Computed values

* Sr3Ga2TaO9 (space group P-3m1, #164): r²SCAN Sr 4d contribution to N(EF) in states per eV per Sr atom 0.023, Ga 4s contribution to N(EF) in states per eV per Ga atom 0.001, Ga 4p contribution to N(EF) in states per eV per Ga atom 0.004, Ta 5d contribution to N(EF) in states per eV per Ta atom 0.003, O 2p contribution to N(EF) in states per eV per O atom 0.32
* ScZr5N4 (space group C2/m, #12): r²SCAN Sc 3d contribution to N(EF) in states per eV per Sc atom 0.19, Zr 4d contribution to N(EF) in states per eV per Zr atom 0.65, N 2p contribution to N(EF) in states per eV per N atom 0.080
* InHfS2 (space group R3m, #160): r²SCAN In 5s contribution to N(EF) in states per eV per In atom 0.090, In 5p contribution to N(EF) in states per eV per In atom 0.54, Hf 5d contribution to N(EF) in states per eV per Hf atom 0.73, S 3p contribution to N(EF) in states per eV per S atom 0.10
* Mg2CoIn8 (space group P4/mmm, #123): r²SCAN Co 3d contribution to N(EF) in states per eV per Co atom 0.95, In 5s contribution to N(EF) in states per eV per In atom 0.098, In 5p contribution to N(EF) in states per eV per In atom 0.27
* Pd8GeAs2 (space group C2/m, #12): r²SCAN Pd 4d contribution to N(EF) in states per eV per Pd atom 0.26, Ge 4s contribution to N(EF) in states per eV per Ge atom 0.063, Ge 4p contribution to N(EF) in states per eV per Ge atom 0.34, As 4s contribution to N(EF) in states per eV per As atom 0.063, As 4p contribution to N(EF) in states per eV per As atom 0.42
* Zr5Ge4 (space group Pnma, #62): r²SCAN Zr 4d contribution to N(EF) in states per eV per Zr atom 0.62, Ge 4s contribution to N(EF) in states per eV per Ge atom 0.008, Ge 4p contribution to N(EF) in states per eV per Ge atom 0.083
* Ba8SrAu6 (space group R-3, #148): r2SCAN+rVV10 Ba 5d contribution to N(EF) in states per eV per Ba atom 0.62, Sr 4d contribution to N(EF) in states per eV per Sr atom 0.31, Au 5d contribution to N(EF) in states per eV per Au atom 0.019
* Sr2PtGe3 (space group Fmmm, #69): r²SCAN Sr 4d contribution to N(EF) in states per eV per Sr atom 0.29, Pt 5d contribution to N(EF) in states per eV per Pt atom 0.26, Ge 4s contribution to N(EF) in states per eV per Ge atom 0.011, Ge 4p contribution to N(EF) in states per eV per Ge atom 0.33
* Mn2Ru (space group Fd-3m, #227): r²SCAN Mn 3d contribution to N(EF) in states per eV per Mn atom 0.84, Ru 4d contribution to N(EF) in states per eV per Ru atom 1.24
* Ti2Ta2Ir (space group I4/mmm, #139): r²SCAN Ti 3d contribution to N(EF) in states per eV per Ti atom 0.79, Ta 5d contribution to N(EF) in states per eV per Ta atom 0.97, Ir 5d contribution to N(EF) in states per eV per Ir atom 0.33
* PrNi3In6 (space group Pmmn, #59): r²SCAN Pr 5d contribution to N(EF) in states per eV per Pr atom 0.72, Ni 3d contribution to N(EF) in states per eV per Ni atom 0.50, In 5s contribution to N(EF) in states per eV per In atom 0.051, In 5p contribution to N(EF) in states per eV per In atom 0.24
* Cu2PtS4 (space group Imma, #74): r²SCAN Cu 3d contribution to N(EF) in states per eV per Cu atom 0.43, Pt 5d contribution to N(EF) in states per eV per Pt atom 0.092, S 3p contribution to N(EF) in states per eV per S atom 0.42
* La4Rh12B3As (space group Im-3m, #229): r²SCAN La 5d contribution to N(EF) in states per eV per La atom 0.079, La 4f contribution to N(EF) in states per eV per La atom 0.009, Rh 4d contribution to N(EF) in states per eV per Rh atom 0.93, B 2p contribution to N(EF) in states per eV per B atom 0.031, As 4s contribution to N(EF) in states per eV per As atom 0.002, As 4p contribution to N(EF) in states per eV per As atom 0.063
* Sr2IrIn6 (space group P-3m1): r²SCAN Sr 4d contribution to N(EF) in states per eV per Sr atom 0.34, Ir 5d contribution to N(EF) in states per eV per Ir atom 0.67, In 5s contribution to N(EF) in states per eV per In atom 0.068, In 5p contribution to N(EF) in states per eV per In atom 0.32
* Ba2In3Al4Sn (space group P-4m2, #115): r²SCAN Ba 5d contribution to N(EF) in states per eV per Ba atom 0.19, In 5s contribution to N(EF) in states per eV per In atom 0.033, In 5p contribution to N(EF) in states per eV per In atom 0.18, Al 3p contribution to N(EF) in states per eV per Al atom 0.17, Sn 5s contribution to N(EF) in states per eV per Sn atom 0.079, Sn 5p contribution to N(EF) in states per eV per Sn atom 0.20
* Mg8Pt2Cu (space group Immm): r²SCAN Pt 5d contribution to N(EF) in states per eV per Pt atom 0.13, Cu 3d contribution to N(EF) in states per eV per Cu atom 0.061
* HfNbMoIr (space group F-43m): r²SCAN Hf 5d contribution to N(EF) in states per eV per Hf atom 0.16, Nb 4d contribution to N(EF) in states per eV per Nb atom 0.27, Mo 4d contribution to N(EF) in states per eV per Mo atom 0.24, Ir 5d contribution to N(EF) in states per eV per Ir atom 0.14
* Ti2NbSnN (space group Cmcm, #63): r²SCAN Ti 3d contribution to N(EF) in states per eV per Ti atom 0.82, Nb 4d contribution to N(EF) in states per eV per Nb atom 0.94, Sn 5s contribution to N(EF) in states per eV per Sn atom 0.018, Sn 5p contribution to N(EF) in states per eV per Sn atom 0.12, N 2p contribution to N(EF) in states per eV per N atom 0.059
* YAg3In2 (space group C2/m): r²SCAN Y 4d contribution to N(EF) in states per eV per Y atom 0.88, Ag 4d contribution to N(EF) in states per eV per Ag atom 0.053, In 5s contribution to N(EF) in states per eV per In atom 0.059, In 5p contribution to N(EF) in states per eV per In atom 0.44
* Mg2Ga2Al (space group P4/mbm, #127): r²SCAN Ga 4s contribution to N(EF) in states per eV per Ga atom 0.078, Ga 4p contribution to N(EF) in states per eV per Ga atom 0.44, Al 3p contribution to N(EF) in states per eV per Al atom 0.36
* ThIrAl (space group P-62m, #189): r²SCAN Th 6d contribution to N(EF) in states per eV per Th atom 0.57, Th 5f contribution to N(EF) in states per eV per Th atom 0.21, Ir 5d contribution to N(EF) in states per eV per Ir atom 0.24, Al 3p contribution to N(EF) in states per eV per Al atom 0.35
* Zr3AlC2 MAX phase (space group P63/mmc): r²SCAN Zr 4d contribution to N(EF) in states per eV per Zr atom 0.40, Al 3p contribution to N(EF) in states per eV per Al atom 0.20, C 2p contribution to N(EF) in states per eV per C atom 0.045
* Cu2Al (space group Cmcm, #63): r²SCAN Cu 3d contribution to N(EF) in states per eV per Cu atom 0.076, Al 3p contribution to N(EF) in states per eV per Al atom 0.30
* LaRuGe (space group I4/mmm, #139): r²SCAN La 5d contribution to N(EF) in states per eV per La atom 0.25, La 4f contribution to N(EF) in states per eV per La atom 0.025, Ru 4d contribution to N(EF) in states per eV per Ru atom 0.19, Ge 4s contribution to N(EF) in states per eV per Ge atom 0.021, Ge 4p contribution to N(EF) in states per eV per Ge atom 0.27
* SrPt2Ge2 (space group I4/mmm, #139): r²SCAN Sr 4d contribution to N(EF) in states per eV per Sr atom 0.42, Pt 5d contribution to N(EF) in states per eV per Pt atom 0.36, Ge 4s contribution to N(EF) in states per eV per Ge atom 0.053, Ge 4p contribution to N(EF) in states per eV per Ge atom 0.44
* La4AsPTe2 (space group P2/m, #10): r2SCAN+rVV10 La 5d contribution to N(EF) in states per eV per La atom 0.67, La 4f contribution to N(EF) in states per eV per La atom 0.096, As 4s contribution to N(EF) in states per eV per As atom 0.002, As 4p contribution to N(EF) in states per eV per As atom 0.066, P 3p contribution to N(EF) in states per eV per P atom 0.055, Te 5s contribution to N(EF) in states per eV per Te atom 0.002
* Pd8Cu2Sb (space group C2/m): r²SCAN Pd 4d contribution to N(EF) in states per eV per Pd atom 0.49, Cu 3d contribution to N(EF) in states per eV per Cu atom 0.17, Sb 5s contribution to N(EF) in states per eV per Sb atom 0.070, Sb 5p contribution to N(EF) in states per eV per Sb atom 0.36
* Y4Ag2AuGa (space group R-3m): r²SCAN Y 4d contribution to N(EF) in states per eV per Y atom 0.82, Ag 4d contribution to N(EF) in states per eV per Ag atom 0.073, Au 5d contribution to N(EF) in states per eV per Au atom 0.058, Ga 4s contribution to N(EF) in states per eV per Ga atom 0.022, Ga 4p contribution to N(EF) in states per eV per Ga atom 0.52
* PdPt2B (space group Cmcm, #63): r²SCAN Pd 4d contribution to N(EF) in states per eV per Pd atom 0.46, Pt 5d contribution to N(EF) in states per eV per Pt atom 0.39, B 2p contribution to N(EF) in states per eV per B atom 0.15
* MgMnCu4 (space group F-43m, #216): r²SCAN Mn 3d contribution to N(EF) in states per eV per Mn atom 0.45, Cu 3d contribution to N(EF) in states per eV per Cu atom 0.11
* NdAgAs2 (space group Pnma, #62): r²SCAN Nd 5d contribution to N(EF) in states per eV per Nd atom 0.094, Ag 4d contribution to N(EF) in states per eV per Ag atom 0.034, As 4s contribution to N(EF) in states per eV per As atom 0.012, As 4p contribution to N(EF) in states per eV per As atom 0.15
* UCo4B4 (space group P42/nmc): r²SCAN U 6d contribution to N(EF) in states per eV per U atom 0.21, U 5f contribution to N(EF) in states per eV per U atom 1.15, Co 3d contribution to N(EF) in states per eV per Co atom 0.40, B 2p contribution to N(EF) in states per eV per B atom 0.13